At the r²SCAN+rVV10 level, an O vacancy near the interface of SiO2 on Si0.75Ge0.25(001) strained to Si (0.9 Å into the Si0.75Ge0.25 from interface 1, total charge 0, reaction: among the atoms of Si-Si + NH3, a step that breaks N-H and forms Si-H) (remark: one path at one site in one model; a more direct path may be much lower; not checked against measurements) shows an energy of the transition state relative to the neutral site alone and NH3 in the gas of -0.10 eV.

At the HSE06 hybrid DFT level, normal Si-O bond near the interface of a-HfO2 on a-SiO2 (1.3 Å into the amorphous SiO2 from interface 1, total charge 0, reaction: among the atoms of Si-O + NH3, a step that breaks Hf-O, Hf-O, Si-O, Si-N and N-H and forms Si-N and O-H) (remark: one path at one site in one model; a more direct path may be much lower; may include a change elsewhere in the stack; not checked against measurements) shows an energy of the transition state relative to the neutral site alone and NH3 in the gas of 1.90 eV.